DFT results

1. chlorine-passivated Si(100)-2×1 surface with a single Cl on every dimer atom, reacted C2H2 (turned into C2H2Cl (with Cl from the slab, on Si)), coverage 0.85 × 10¹⁴ cm⁻²: r2SCAN on r2SCAN+rVV10 geometries (remark: other products may be lower) shift of the vacuum level by the adsorbate (relative to the adsorbate-free surface) -0.05 eV